Q: What does RPBE give for S substituting for Al at the (112)[1-10] symmetric tilt grain boundary in θ-CuAl2 (1.21 solute atoms per nm²) (remark: not checked against measurements; may include another fault beside the boundary; a lower structure may exist)?
A: The segregation energy from the same sort of site in bulk CuAl2 (negative if bound) (most stable site) is -0.42 eV.